Computed values

RPBE gives pseudomorphic Nb on Al(111) (remark: the same calculation in r2SCAN+rVV10 missed its lab check on wetting) a ΔE per atom for adding monolayer 1 from unstrained bulk metal (< 0 for wetting) of 0.62 eV, a formation energy per atom of monolayer 2 relative to the unstrained bulk metal of 0.07 eV, a formation energy per atom of monolayer 3 relative to the unstrained bulk metal of 0.17 eV, an areal energy cost of depositing the first monolayer from the bulk metal (negative if favorable) of 1.39 J/m^2, a binding energy per atom of the first monolayer relative to free atoms (positive = bound) of 5.77 eV and a burial energy per atom of the first monolayer, below the substrate's top layer of -0.84 eV.
rev-vdW-DF2 gives pseudomorphic Fe on Cu(100) (remark: the same calculation in r2SCAN+rVV10 missed its lab check on wetting) a ΔE per atom for adding monolayer 1 from unstrained bulk metal (< 0 for wetting) of 0.68 eV, a formation energy per atom of monolayer 2 relative to the unstrained bulk metal of 0.03 eV, a formation energy per atom of monolayer 3 relative to the unstrained bulk metal of 0.17 eV, an areal energy cost of depositing the first monolayer from the bulk metal (negative if favorable) of 1.67 J/m^2, a binding energy per atom of the first monolayer relative to free atoms (positive = bound) of 4.35 eV and a burial energy per atom of the first monolayer, below the substrate's top layer of -0.32 eV.
RPBE gives a pseudomorphic Nb overlayer on bare θ-TaN(0001)-Ta (remark: the same calculation in r2SCAN+rVV10 missed its lab check on wetting) a ΔE per atom for adding monolayer 1 from unstrained bulk metal (< 0 for wetting) of -0.20 eV, a formation energy per atom of monolayer 2 relative to the unstrained bulk metal of 0.14 eV, a formation energy per atom of monolayer 3 relative to the unstrained bulk metal of 0.11 eV, an areal energy cost of depositing the first monolayer from the bulk metal (negative if favorable) of -0.43 J/m^2 and a binding energy per atom of the first monolayer relative to free atoms (positive = bound) of 6.59 eV.
RPBE gives pseudomorphic Os on Ir(110) (remark: the same calculation in r2SCAN+rVV10 missed its lab check on wetting) a ΔE per atom for adding monolayer 1 from unstrained bulk metal (< 0 for wetting) of 0.45 eV, a formation energy per atom of monolayer 2 relative to the unstrained bulk metal of 0.06 eV, a formation energy per atom of monolayer 3 relative to the unstrained bulk metal of 0.14 eV, an areal energy cost of depositing the first monolayer from the bulk metal (negative if favorable) of 0.67 J/m^2, a binding energy per atom of the first monolayer relative to free atoms (positive = bound) of 7.15 eV and a burial energy per atom of the first monolayer, below the substrate's top layer of -0.40 eV.
r²SCAN+rVV10 predicts that coherently strained Ta on Mg(0001) (remark: this method missed its lab check on wetting) has a ΔE per atom for adding monolayer 1 from unstrained bulk metal (< 0 for wetting) of 2.11 eV, a formation energy per atom of monolayer 2 relative to the unstrained bulk metal of -0.15 eV, a formation energy per atom of monolayer 3 relative to the unstrained bulk metal of 0.33 eV, an areal energy cost of depositing the first monolayer from the bulk metal (negative if favorable) of 3.87 J/m^2, a binding energy per atom of the first monolayer relative to free atoms (positive = bound) of 6.19 eV and a burial energy per atom of the first monolayer, below the substrate's top layer of -0.88 eV.
r²SCAN+rVV10 predicts that a pseudomorphic Pd film on the bare W-terminated WC(0001) surface (remark: this method missed its lab check on wetting; this method wrongly makes the bulk metal magnetic) has a ΔE per atom for adding monolayer 1 from unstrained bulk metal (< 0 for wetting) of -0.86 eV, a formation energy per atom of monolayer 2 relative to the unstrained bulk metal of -0.08 eV, a formation energy per atom of monolayer 3 relative to the unstrained bulk metal of 0.22 eV and an areal energy cost of depositing the first monolayer from the bulk metal (negative if favorable) of -1.89 J/m^2.
rev-vdW-DF2 gives coherently strained Os on Al(111) (remark: the same calculation in r2SCAN+rVV10 missed its lab check on wetting) a ΔE per atom for adding monolayer 1 from unstrained bulk metal (< 0 for wetting) of 0.83 eV, a formation energy per atom of monolayer 2 relative to the unstrained bulk metal of 0.32 eV, a formation energy per atom of monolayer 3 relative to the unstrained bulk metal of -0.12 eV, an areal energy cost of depositing the first monolayer from the bulk metal (negative if favorable) of 1.88 J/m^2, a binding energy per atom of the first monolayer relative to free atoms (positive = bound) of 7.88 eV and a burial energy per atom of the first monolayer, below the substrate's top layer of -1.16 eV.
rev-vdW-DF2 gives pseudomorphic Ti on TiN(111), with a full layer of O in the places of the next N (remark: the same calculation in r2SCAN+rVV10 missed its lab check on wetting; an idealized termination) a ΔE per atom for adding monolayer 1 from unstrained bulk metal (< 0 for wetting) of 0.40 eV, a formation energy per atom of monolayer 2 relative to the unstrained bulk metal of -0.41 eV, a formation energy per atom of monolayer 3 relative to the unstrained bulk metal of 0.05 eV, an areal energy cost of depositing the first monolayer from the bulk metal (negative if favorable) of 0.82 J/m^2 and a binding energy per atom of the first monolayer relative to free atoms (positive = bound) of 4.99 eV.